crystal & method & direction-averaged optical dielectric constant & directionally averaged long-wavelength refractive index & observed \\
\hline
R-niobium pentoxide & SG4 & 5.109 & 2.260 & Nb2O5 (B, C2/c): refractive index = 2.64 (at 632.8 nm) \\